Calculated properties

tantalum nitride (TaN) in P-62m, no. 189, one P atom captured by the N monovacancy | r2SCAN (remark: not checked against measurements; the small cell strains the interstitial, raising its energy) | log10 of the vacancy concentration per host atom required to trap 50% of the P at 100 °C: -55.9 | log10 of the vacancy concentration per host atom required to trap 50% of the P at 400 °C: -30.8 | log10 of the vacancy concentration per host atom required to trap 50% of the P at 800 °C: -19.2
molybdenum nitride (MoN) in Pnma, no. 62, one P atom captured by the Mo monovacancy | RPBE on rescaled r2SCAN geometries (remark: not checked against measurements; the small cell strains the interstitial, raising its energy) | log10 of the vacancy concentration per host atom required to trap 50% of the P at 100 °C: -20.9 | log10 of the vacancy concentration per host atom required to trap 50% of the P at 400 °C: -11.7 | log10 of the vacancy concentration per host atom required to trap 50% of the P at 800 °C: -7.4